| Formula | Space group | System | Theory | Result |
|---|---|---|---|---|
| cubic TiTaCr4 | F-43m, cubic | biaxially strained by +2% in the (110) plane | r2SCAN+rVV10 | density of states within about 0.2 eV of the Fermi level 0.575 states/eV per atom; energy relative to the unstrained cell 12.20 meV/atom; mean in-plane stress, positive in tension 7.104 GPa |
| tetragonal Zr2TiAu | P4/mmm, tetragonal | - | SOGGA | density of states within about 0.2 eV of the Fermi level 0.874 states/eV per atom; mean Fermi velocity 2.563 10⁵ m/s |